| formula | case | method | remark | total intrinsic atomic orbital charge on the outer waters [e] |
|---|---|---|---|---|
| [Ni(C6H6NO6)(H2O)2]⁻ in aqueous solution | octahedral, triplet, ligand bound by 1 amine N and 3 carboxyl O; ligand, in any protonation state: nitrilotriacetate | ωB97M-V/SMD//B3LYP-D4 with 12 explicit outer waters | - | -0.30 |
| aqueous species CoF(H2O)5²⁺ | octahedral, S = 0 | ωB97M-V/SMD//B3LYP-D4 with 12 explicit outer waters | - | 0.73 |
| [Ni(OH)4(H2O)2]2− in water | octahedral, S = 1 | ωB97M-V/SMD//B3LYP-D4 with 12 explicit outer waters | - | -0.89 |
| aqueous [Fe(NH3)(OH)(H2O)3]⁺ | trigonal bipyramidal, quintet | ωB97M-V/SMD//B3LYP-D4 with 12 explicit outer waters | - | 0.15 |
| [Co(H2P2O7)(H2O)4] in aqueous solution | octahedral, quartet, ligand bound by 2 phosphoryl O, protonated at phosphoryl O ×2; ligand, in any protonation state: pyrophosphate | ωB97M-V/SMD//B3LYP-D4 with 12 explicit outer waters | - | 0.26 |
| aqueous [Y(C4H4O6)(H2O)5]⁺ | dodecahedral, singlet, ligand bound by 1 alcohol OH and 2 carboxyl O, protonated at alcohol O and coordinated alcohol O; ligand, in any protonation state: L-tartrate | ωB97M-V/SMD//B3LYP-D4 with 12 explicit outer waters | - | 0.40 |
| [Cu(C2H2N3)(H2O)2] in aqueous solution | trigonal planar, singlet, ligand bound by 1 ring N; ligand, in any protonation state: 1,2,3-triazole | ωB97M-V/SMD//B3LYP-D4 with 12 explicit outer waters | - | -0.03 |
| aqueous species Ru(C2H3O3)(H2O)4²⁺ | octahedral, doublet, ligand bound by 1 alcohol OH and 1 carboxyl O, protonated at coordinated alcohol O; ligand, in any protonation state: glycolate | ωB97M-V/SMD//B3LYP-D4 with 12 explicit outer waters | - | 0.74 |
| aqueous [Ir(NH3)2(H2O)4]³⁺ | octahedral, singlet | ωB97M-V/SMD//B3LYP-D4 with 12 explicit outer waters | - | 0.70 |
| aqueous species Co(NH3)2(H2O)4²⁺ | octahedral, S = 3/2 | ωB97M-V/SMD//B3LYP-D4 with 12 explicit outer waters | - | 0.43 |
| [In(NH3)4(H2O)2]³⁺ dissolved in water | octahedral, S = 0 | ωB97M-V/SMD//B3LYP-D4 with 12 explicit outer waters | - | 0.59 |
| aqueous [CoF5(OH)]³⁻ | octahedral, quintet | ωB97M-V/SMD//B3LYP-D4 with 12 explicit outer waters | a species may have a lower form | -0.79 |
| [NiF(OH)(H2O)4] in aqueous solution | octahedral, S = 1 | ωB97M-V/SMD//B3LYP-D4 with 12 explicit outer waters | - | 0.02 |
| [MoO3(O2)]2− in water | roughly trigonal bipyramidal, singlet, ligand bound by 2 O; ligand, in any protonation state: peroxide | ωB97M-V/SMD//B3LYP-D4 with 12 explicit outer waters | - | -0.50 |
| [MoO3Cl2(H2O)]2− in water | octahedral, S = 0 | ωB97M-V/SMD//B3LYP-D4 with 12 explicit outer waters | - | -0.39 |
| [NbO(C2H6O7P2)(OH)(H2O)2] in aqueous solution | octahedral, singlet, ligand bound by 2 phosphoryl O, protonated at alcohol O and phosphoryl O ×2; ligand, in any protonation state: 1-hydroxyethane-1,1-diphosphonate | ωB97M-V/SMD//B3LYP-D4 with 12 explicit outer waters | a species often fell apart among outer waters | 0.23 |
| aqueous [CrF(H2O)5]⁺ | octahedral, quintet | ωB97M-V/SMD//B3LYP-D4 with 12 explicit outer waters | - | 0.31 |
| [Co(O2)(H2O)5]⁺(aq) | octahedral, quintet, ligand bound by 1 O; ligand, in any protonation state: peroxide | ωB97M-V/SMD//B3LYP-D4 with 12 explicit outer waters | a ligand is largely a radical, so the oxidation state is only formal | 0.45 |
| [Ga(NH3)3(H2O)3]³⁺ dissolved in water | octahedral, S = 0 | ωB97M-V/SMD//B3LYP-D4 with 12 explicit outer waters | - | 0.67 |
| [Ru(C3H2O4)(OH)(H2O)3] in aqueous solution | octahedral, doublet, ligand bound by 2 carboxyl O; ligand, in any protonation state: malonate | ωB97M-V/SMD//B3LYP-D4 with 12 explicit outer waters | - | 0.13 |
| aqueous species Fe(NH3)3(H2O)3²⁺ | octahedral environment, total spin 2 | ωB97M-V/SMD//B3LYP-D4 with 12 explicit outer waters | - | 0.35 |
| [NbOCl2(OH)2(H2O)]⁻ in aqueous solution | octahedral, S = 0 | ωB97M-V/SMD//B3LYP-D4 with 12 explicit outer waters | - | -0.07 |
| [Al(C4H5NO4)(H2O)3]⁺(aq) | octahedral, singlet, ligand bound by 1 amine N and 2 carboxyl O; ligand, in any protonation state: L-aspartate | ωB97M-V/SMD//B3LYP-D4 with 12 explicit outer waters | - | 0.36 |
| aqueous [Zn(C3H2O4)(H2O)4] | octahedral, singlet, ligand bound by 2 carboxyl O; ligand, in any protonation state: malonate | ωB97M-V/SMD//B3LYP-D4 with 12 explicit outer waters | - | 0.15 |
| [Zr(C3H2O4)(OH)2(H2O)4] in aqueous solution | dodecahedral, singlet, ligand bound by 2 carboxyl O; ligand, in any protonation state: malonate | ωB97M-V/SMD//B3LYP-D4 with 12 explicit outer waters | - | 0.05 |
| aqueous [Ag(H2O)5]⁺ | trigonal bipyramidal, singlet | ωB97M-V/SMD//B3LYP-D4 with 12 explicit outer waters | - | 0.33 |
| [Ru(NO3)3(H2O)3] in aqueous solution | octahedral, doublet, ligand bound by 3 O; ligand, in any protonation state: nitrate | ωB97M-V/SMD//B3LYP-D4 with 12 explicit outer waters | - | 0.31 |
| [Ru(NH3)3(OH)(H2O)2]⁺(aq) | octahedral, S = 0 | ωB97M-V/SMD//B3LYP-D4 with 12 explicit outer waters | - | -0.01 |
| [VO2(C4H6O6)(H2O)3]⁺(aq) | octahedral, singlet, ligand bound by 1 carboxyl O, protonated at alcohol O ×2 and carboxyl O ×2; ligand, in any protonation state: L-tartrate | ωB97M-V/SMD//B3LYP-D4 with 12 explicit outer waters | - | 0.50 |
| aqueous species Fe(NH3)3(OH)(H2O)2²⁺ | octahedral structure, 2S + 1 = 6 | ωB97M-V/SMD//B3LYP-D4 with 12 explicit outer waters | - | 0.28 |
| [TiF5(H2O)]⁻ in aqueous solution | octahedral, S = 0 | ωB97M-V/SMD//B3LYP-D4 with 12 explicit outer waters | - | -0.03 |
| [NbF5(H2O)2] in aqueous solution | pentagonal dipyramidal, spin singlet | ωB97M-V/SMD//B3LYP-D4 with 12 explicit outer waters | - | 0.31 |